Computed values

[DFT-PBEsol] in-plane Hf diffusion at the Ir(111)/TiN(111) coincidence interface (Ti-terminated TiN), commensurate 16:13 interface supercell, rotated 13.9°, TiN strained 0.8%/0.8% (remark: the same calculation in r2SCAN missed its lab check; an idealized interface; metastable, as the host can rebuild around the defect): migration barrier of the pair of substitutional Hf and a vacancy on Ir sites (along [-101]) = 2.78 eV, migration barrier of the pair of substitutional Hf and a vacancy on Ir sites (along [1-21]) = 2.78 eV